Relaxed structures from a DFT study of N on O's site next to Sc on Hf's site in HfZrO4 (Pc); polar orthorhombic phase, Hf and Zr in alternate (001) planes, at a 3-fold site of O

They can include metastable forms, forms that only their symmetry keeps from distorting, and reference structures, such as a clean host or a free molecule. Many lattices were held, and may come from another functional. Learned potentials proposed many of the starting structures, and made any amorphous part.

A supercell with the defect (15 Hf, 1 N, 63 O, 1 Sc and 16 Zr atoms, charge +3, net moment 1 μB), relaxed in r2SCAN:
96
Lattice="10.5309 0 -0.0159 -0.0154 5.0511 10.1562 5.2654 -10.1022 -0.008" pbc="T T T"
Hf 8.088 -6.214 0.011
Hf 10.71 -3.899 0.026
Hf 2.797 -1.152 0.009
Hf 8.089 -1.209 0.019
O 4.05 -4.858 1.227
O 6.687 -0.154 1.217
O 4.045 0.241 1.208
O 11.965 -5.264 1.258
O 6.683 -5.214 1.252
O 9.333 -4.856 1.287
O 1.423 -0.181 1.265
O 9.318 0.2 1.26
O 13.889 -7.221 1.744
O 5.982 -7.915 1.781
O 11.228 -7.917 1.774
O 8.606 -7.192 1.834
O 5.95 -2.865 1.813
O 8.583 -2.167 1.839
O 11.289 -2.88 1.871
O 3.387 -2.128 1.871
Zr 13.086 -3.895 2.421
Zr 5.184 -1.06 2.373
Zr 5.121 -6.23 2.505
Zr 7.731 -3.881 2.54
Zr 10.368 -1.173 2.512
Zr 2.475 1.201 2.512
Zr 7.759 1.21 2.522
Zr 10.403 -6.216 2.56
O 6.557 -5.341 3.815
O 11.804 -5.047 3.832
O 9.109 -4.858 3.843
O 3.937 -4.829 3.794
O 6.495 -0.213 3.789
O 1.151 -0.131 3.793
O 3.964 0.133 3.753
O 9.095 0.184 3.819
O 12.424 -7.866 4.309
O 15.075 -7.221 4.319
O 7.003 -2.831 4.335
O 9.839 -7.227 4.376
O 9.871 -2.213 4.365
O 1.973 2.076 4.439
O 13.039 -2.752 4.498
Hf 8.09 -6.289 5.074
Hf 13.348 -6.215 5.054
Hf 5.534 -4.073 5.142
Hf 8.076 -1.191 5.052
Sc 2.653 -0.678 5.075
Hf 5.46 1.16 5.062
Hf 10.635 1.201 5.086
Hf 10.596 -3.933 5.157
N 3.658 -2.71 5.228
O 11.919 -5.285 6.332
O 9.295 -4.898 6.35
O 6.694 -0.202 6.307
O 9.286 0.169 6.333
O 6.685 -5.265 6.353
O 14.564 -4.921 6.365
O 11.872 -0.119 6.404
O 4.04 0.211 6.35
O 3.352 -2.281 6.488
O 8.6 -2.211 6.836
O 5.923 -2.875 6.851
O 11.26 -2.885 6.857
O 5.94 2.125 6.899
O 0.661 2.191 6.912
O 3.3 2.888 6.93
O 8.572 2.86 6.854
Zr 10.349 -6.295 7.628
Zr 10.356 -1.178 7.607
Zr 5.178 -1.131 7.623
Zr 7.747 1.179 7.605
Zr 15.616 -6.27 7.657
Zr 12.935 -4.002 7.655
Zr 7.724 -3.851 7.652
Zr 2.443 1.217 7.679
O 6.464 -5.227 8.906
O 11.739 -5.245 8.875
O 9.102 -4.863 8.879
O 14.35 -4.898 8.909
O 6.493 -0.191 8.886
O 11.741 -0.193 8.914
O 3.858 0.168 8.88
O 9.12 0.193 8.903
O 12.407 -2.843 9.348
O 4.465 -2.244 9.289
O 7.137 -2.831 9.43
O 9.765 -2.187 9.407
O 7.162 2.191 9.431
O 1.903 2.185 9.501
O 9.801 2.846 9.479
O 4.527 2.873 9.474
Hf 5.408 -3.872 10.143
Hf 10.682 -3.832 10.105
Hf 13.32 -1.181 10.107
Hf 5.442 1.192 10.146

A supercell with the defect (15 Hf, 1 N, 63 O, 1 Sc and 16 Zr atoms, charge +3, net moment 1 μB), relaxed in HSE06:
96
Lattice="10.5309 0 -0.0159 -0.0154 5.0511 10.1562 5.2654 -10.1022 -0.008" pbc="T T T"
Hf 5.419 -8.914 -0.004
Hf 8.086 -6.217 0.02
Hf 10.708 -3.892 0.036
Hf 5.457 -3.849 0
Hf 2.794 -1.154 0.019
Hf 8.087 -1.215 0.028
O 4.056 -4.862 1.234
O 6.695 -0.143 1.225
O 4.057 0.235 1.209
O 11.977 -5.251 1.264
O 6.692 -5.2 1.26
O 9.344 -4.866 1.293
O 1.434 -0.166 1.273
O 9.327 0.189 1.266
O 13.902 -7.235 1.727
O 5.994 -7.898 1.771
O 11.242 -7.898 1.758
O 8.62 -7.204 1.821
O 5.966 -2.843 1.798
O 8.599 -2.184 1.825
O 11.306 -2.86 1.859
O 3.405 -2.141 1.851
Zr 13.087 -3.893 2.425
Zr 5.185 -1.05 2.371
Zr 5.116 -6.23 2.511
Zr 10.364 -1.172 2.523
Zr 2.471 1.209 2.517
Zr 7.757 1.217 2.53
Zr 10.402 -6.216 2.566
Zr 7.727 -3.877 2.551
O 3.95 0.127 3.749
O 6.545 -5.334 3.819
O 11.788 -5.024 3.832
O 9.095 -4.871 3.845
O 3.925 -4.843 3.796
O 6.481 -0.199 3.79
O 1.142 -0.125 3.802
O 9.08 0.173 3.821
O 12.413 -7.851 4.289
O 15.063 -7.234 4.301
O 6.998 -2.828 4.324
O 9.859 -2.225 4.348
O 9.829 -7.235 4.36
O 1.961 2.086 4.421
O 13.096 -2.723 4.475
Hf 8.086 -6.296 5.08
Hf 13.348 -6.22 5.063
Hf 8.072 -1.196 5.062
Sc 2.649 -0.671 5.085
Hf 5.457 1.166 5.069
Hf 10.63 1.207 5.097
Hf 5.539 -4.073 5.156
Hf 10.578 -3.935 5.168
N 3.676 -2.716 5.228
O 11.923 -5.278 6.335
O 6.701 -0.193 6.315
O 9.292 0.157 6.338
O 6.695 -5.253 6.36
O 9.299 -4.914 6.358
O 14.572 -4.934 6.372
O 11.877 -0.103 6.416
O 4.05 0.197 6.353
O 3.359 -2.297 6.469
O 5.933 -2.863 6.848
O 11.268 -2.871 6.836
O 8.611 -2.229 6.824
O 8.583 2.841 6.838
O 5.951 2.14 6.885
O 0.671 2.212 6.899
O 3.312 2.867 6.915
Zr 10.353 -1.179 7.612
Zr 5.177 -1.132 7.633
Zr 7.742 1.181 7.612
Zr 5.077 3.803 7.644
Zr 15.61 -6.272 7.667
Zr 12.925 -4.003 7.657
Zr 7.717 -3.848 7.665
Zr 2.438 1.222 7.691
O 6.444 -5.213 8.91
O 11.718 -5.228 8.873
O 9.082 -4.877 8.881
O 14.329 -4.91 8.91
O 6.476 -0.177 8.889
O 11.724 -0.18 8.92
O 3.84 0.156 8.88
O 9.103 0.181 8.904
O 12.396 -2.83 9.326
O 4.458 -2.251 9.278
O 7.128 -2.819 9.419
O 9.752 -2.198 9.389
O 7.149 2.206 9.413
O 1.888 2.2 9.483
O 9.788 2.834 9.463
O 4.513 2.86 9.455
Hf 10.68 -3.821 10.11
Hf 13.316 -1.185 10.11

A supercell with the defect (15 Hf, 1 N, 63 O, 1 Sc and 16 Zr atoms, charge +3, net moment 1 μB), relaxed in PBEsol:
96
Lattice="10.5309 0 -0.0159 -0.0154 5.0511 10.1562 5.2654 -10.1022 -0.008" pbc="T T T"
Hf 8.088 -6.213 0.011
Hf 10.712 -3.898 0.026
Hf 2.797 -1.151 0.007
Hf 8.091 -1.211 0.019
O 4.051 -4.858 1.234
O 6.688 -0.151 1.222
O 4.043 0.243 1.212
O 11.965 -5.264 1.265
O 6.682 -5.211 1.259
O 9.333 -4.857 1.294
O 1.423 -0.179 1.272
O 9.318 0.199 1.267
O 13.893 -7.225 1.742
O 5.987 -7.91 1.779
O 11.231 -7.914 1.771
O 8.611 -7.194 1.832
O 5.957 -2.856 1.808
O 8.591 -2.172 1.835
O 11.295 -2.874 1.865
O 3.394 -2.131 1.864
Zr 13.086 -3.895 2.421
Zr 5.182 -1.053 2.37
Zr 5.118 -6.229 2.504
Zr 7.728 -3.881 2.538
Zr 10.368 -1.172 2.512
Zr 2.472 1.201 2.513
Zr 7.756 1.208 2.521
Zr 10.4 -6.215 2.559
O 6.554 -5.342 3.816
O 11.801 -5.042 3.836
O 9.105 -4.858 3.845
O 3.932 -4.831 3.796
O 6.493 -0.214 3.791
O 1.152 -0.132 3.796
O 3.963 0.137 3.754
O 9.094 0.184 3.822
O 12.423 -7.868 4.303
O 15.075 -7.219 4.314
O 7.009 -2.836 4.331
O 9.839 -7.223 4.372
O 9.87 -2.211 4.359
O 1.972 2.074 4.433
O 13.054 -2.751 4.486
Hf 8.087 -6.288 5.071
Hf 13.348 -6.215 5.051
Hf 5.532 -4.068 5.141
Hf 8.079 -1.193 5.051
Sc 2.658 -0.681 5.076
Hf 5.46 1.16 5.06
Hf 10.636 1.2 5.085
Hf 10.589 -3.935 5.16
N 3.666 -2.708 5.226
O 11.91 -5.291 6.338
O 6.696 -0.2 6.313
O 9.287 0.167 6.34
O 6.679 -5.264 6.361
O 9.287 -4.901 6.357
O 14.555 -4.917 6.373
O 11.873 -0.12 6.41
O 4.039 0.207 6.357
O 3.352 -2.285 6.483
O 5.926 -2.867 6.849
O 8.606 -2.216 6.834
O 8.575 2.857 6.849
O 11.262 -2.884 6.856
O 5.942 2.126 6.898
O 0.664 2.195 6.908
O 3.302 2.882 6.925
Zr 10.343 -6.296 7.624
Zr 10.354 -1.177 7.606
Zr 5.176 -1.127 7.624
Zr 7.744 1.178 7.603
Zr 15.611 -6.268 7.655
Zr 12.927 -4.01 7.655
Zr 7.716 -3.851 7.651
Zr 2.438 1.215 7.678
O 6.46 -5.227 8.909
O 11.735 -5.248 8.879
O 9.099 -4.862 8.881
O 14.348 -4.896 8.913
O 6.491 -0.19 8.889
O 11.739 -0.194 8.917
O 3.856 0.17 8.884
O 9.118 0.194 8.905
O 12.407 -2.844 9.342
O 4.467 -2.24 9.285
O 7.137 -2.832 9.425
O 9.765 -2.184 9.402
O 7.163 2.189 9.424
O 1.903 2.183 9.493
O 9.802 2.847 9.47
O 4.527 2.877 9.467
Hf 5.408 -3.871 10.143
Hf 10.682 -3.83 10.102
Hf 13.321 -1.182 10.106
Hf 5.443 1.195 10.144

A supercell with the defect (15 Hf, 1 N, 63 O, 1 Sc and 16 Zr atoms, charge +3, net moment 1 μB), relaxed in RPBE:
96
Lattice="10.5309 0 -0.0159 -0.0154 5.0511 10.1562 5.2654 -10.1022 -0.008" pbc="T T T"
Hf 8.09 -6.213 0.004
Hf 10.713 -3.902 0.013
Hf 2.799 -1.152 -0.003
Hf 8.093 -1.209 0.01
O 6.668 -5.227 1.248
O 4.039 -4.851 1.221
O 6.676 -0.164 1.214
O 4.029 0.253 1.208
O 11.951 -5.277 1.257
O 9.32 -4.843 1.283
O 1.411 -0.194 1.26
O 9.306 0.211 1.257
O 5.974 -7.924 1.796
O 11.216 -7.927 1.795
O 13.878 -7.213 1.767
O 5.929 -2.883 1.842
O 8.595 -7.178 1.859
O 11.275 -2.892 1.887
O 8.569 -2.154 1.86
O 3.371 -2.115 1.892
Zr 13.08 -3.892 2.411
Zr 5.176 -1.066 2.369
Zr 5.118 -6.226 2.494
Zr 7.726 -3.885 2.528
Zr 10.366 -1.172 2.5
Zr 2.473 1.198 2.502
Zr 7.752 1.204 2.513
Zr 10.4 -6.21 2.552
O 3.973 0.142 3.747
O 6.565 -5.354 3.804
O 11.815 -5.061 3.825
O 3.941 -4.814 3.781
O 9.116 -4.838 3.834
O 6.495 -0.236 3.786
O 1.155 -0.137 3.777
O 9.101 0.198 3.81
O 12.444 -7.892 4.326
O 15.098 -7.197 4.337
O 7.016 -2.843 4.343
O 9.865 -7.201 4.394
O 9.892 -2.189 4.38
O 13.014 -2.763 4.503
O 1.998 2.05 4.459
Hf 13.347 -6.215 5.042
Hf 8.08 -1.192 5.041
Hf 8.092 -6.287 5.065
Hf 5.528 -4.068 5.124
Hf 10.603 -3.926 5.147
Sc 2.653 -0.677 5.057
Hf 5.459 1.158 5.055
Hf 10.635 1.198 5.077
N 3.652 -2.693 5.222
O 6.668 -5.279 6.347
O 11.905 -5.299 6.329
O 9.281 -4.882 6.345
O 6.684 -0.212 6.304
O 4.026 0.218 6.349
O 9.275 0.181 6.33
O 14.549 -4.909 6.361
O 11.864 -0.14 6.395
O 3.348 -2.272 6.496
O 5.916 -2.881 6.86
O 11.257 -2.895 6.879
O 8.593 -2.201 6.854
O 5.927 2.111 6.925
O 11.183 2.173 6.918
O 8.56 2.872 6.875
O 3.289 2.902 6.952
Zr 10.347 -6.288 7.616
Zr 15.615 -6.267 7.642
Zr 12.935 -4.012 7.646
Zr 7.719 -3.855 7.638
Zr 10.353 -1.176 7.597
Zr 5.176 -1.13 7.613
Zr 7.745 1.174 7.597
Zr 2.444 1.208 7.664
O 11.755 -5.269 8.87
O 6.478 -5.245 8.894
O 14.367 -4.884 8.9
O 9.118 -4.846 8.869
O 6.505 -0.21 8.878
O 11.756 -0.211 8.901
O 3.871 0.181 8.871
O 9.132 0.206 8.893
O 4.482 -2.228 9.298
O 7.158 -2.853 9.442
O 12.429 -2.866 9.361
O 9.788 -2.165 9.424
O 1.931 2.157 9.517
O 7.188 2.162 9.454
O 4.553 2.9 9.492
O 9.827 2.868 9.493
Hf 5.412 -3.876 10.134
Hf 10.684 -3.836 10.097
Hf 13.322 -1.181 10.101
Hf 5.441 1.19 10.135
